Within transition-state theory on rev-vdW-DF2//r²SCAN+rVV10, the reaction O-H* + Ru(dmbd)(CO)3 → O-Ru(CO)3(dmbd·H)* (Ru(dmbd)(CO)3 = tricarbonyl(2,3-dimethylbutadiene)ruthenium) at a full inhibitor layer of butylphosphonic acid (bound by BuPO3H2 + OH* → PC4H10O3* + H2O; 3.4 per nm²) on a-SiO2 slab with 4.1 surface OH per nm² (in-plane cell area 1.45 nm², pressure of the gas 10 Pa) (remark: not checked against measurements; from a constrained structure, not a true saddle; one patch of a glass that a learned potential made; the final products' energy is unknown; the slab has a lower form; with estimated vibrations) is found to have a log10(r_net / s⁻¹) per site at 150 °C, competing reactions neglected of -59.8, a log10(r_net / s⁻¹) per site at 250 °C, competing reactions neglected of -48.5 and a log10(r_net / s⁻¹) per site at 350 °C, competing reactions neglected of -40.9.